First-principles data

Crystal; Symmetry; Functional; Result
tetragonal Sc-Pt-Al compound Sc5PtAl4; #123; r2SCAN meta-GGA; "ε″ (interband, 0.5 eV) 27; ε″ (interband, 0.75 eV) 27; ε″ (interband, 1 eV) 24; ε″ (interband, 1.25 eV) 25; ε″ (interband, 1.5 eV) 35; ε″ (interband, 2 eV) 26"
trigonal Ni-Ir-Ga compound NiIrGa; #156; r2SCAN meta-GGA; "J_s 0.15 T; spin polarization at the Fermi level -55 %"
rhombohedral Ba-Pd-Cu compound BaPdCu2; #160; r2SCAN meta-GGA; "average Bader volume of Ba 29.2 Å^3; average Bader volume of Pd 23.4 Å^3; average Bader volume of Cu 18.1 Å^3"
rhombohedral Ca-Zn-Ga compound Ca4ZnGa2; #166; r2SCAN meta-GGA; "Ca 3d PDOS at E_F (states/eV/Ca atom) 0.46; Zn 3d PDOS at E_F (states/eV/Zn atom) 0.016; Ga 4s PDOS at E_F (states/eV/Ga atom) 0.007; Ga 4p PDOS at E_F (states/eV/Ga atom) 1.45"
Na2PuSbSe4; P2/m; r2SCAN+rVV10; calculated bandgap 0.82 eV
tetragonal ytterbium iron germanide YbFe4Ge2; #136; r2SCAN meta-GGA; "site-projected magnetic moment of Yb 0.04 μ_B; site-projected magnetic moment of Fe 2.71 μ_B; site-projected magnetic moment of Ge -0.08 μ_B"
tetragonal terbium copper silicide TbCu2Si2; #139; r2SCAN meta-GGA; E_form -0.65 eV/atom
orthorhombic La-Co-Ga compound La7Co2Ga2; #65; r2SCAN meta-GGA; "optical reflectivity R at 450 nm 56 %; optical reflectivity R at 550 nm 55 %; optical reflectivity R at 633 nm 57 %; optical reflectivity R at 650 nm 57 %"
orthorhombic cerium hafnium nitride CeHf2N4; #63; r2SCAN meta-GGA; N(E_F) 0.013 per eV per atom
triclinic scandium zirconium vanadium oxide ScZrV2O6; #1; r2SCAN+U; Curie-Weiss temperature θ_CW -3.5 K
orthorhombic ruthenium aluminum arsenide Ru6Al5As; #71; r2SCAN meta-GGA; "electric field gradient V_zz at As -1.45 ×10²¹ V/m²; EFG asymmetry parameter η at the As site 0.06; absolute value of eQV_zz/h at the arsenic nucleus 10.9 MHz; highest As NQR frequency 5.44 MHz"
rhombohedral calcium hafnium nitride CaHfN2; #166; r2SCAN meta-GGA; effective mass of electrons 0.31 m_e
tetragonal calcium scandium rhodium antimonide Ca2ScRh4Sb3; #115; r2SCAN meta-GGA; density of states at the Fermi level with spin-orbit coupling 0.53 per eV per atom
K2SbB3O8; P21/c; r2SCAN meta-GGA; "electron occupation of the 2p subshell per boron atom 1.1; boron 2p band centre (filled states only, valence band top at zero) -4.69 eV; electron occupation of the 2p subshell per oxygen atom 5.0; oxygen 2p band centre (filled states only, valence band top at zero) -2.62 eV"
KAsO2; Pbcm; r2SCAN meta-GGA; "electron occupation of the 3p subshell per potassium atom 6.0; potassium 3p band centre (filled states only, valence band top at zero) -11.75 eV; electron occupation of the 4s subshell per arsenic atom 1.3; arsenic 4s band centre (filled states only, valence band top at zero) -6.81 eV; electron occupation of the 4p subshell per arsenic atom 1.8; arsenic 4p band centre (filled states only, valence band top at zero) -3.41 eV"
tetragonal Ca-Mg-In compound CaMgIn6; #123; r2SCAN meta-GGA; "ε″ (interband, 3 eV) 6.0; ε″ (interband, 5 eV) 2.7"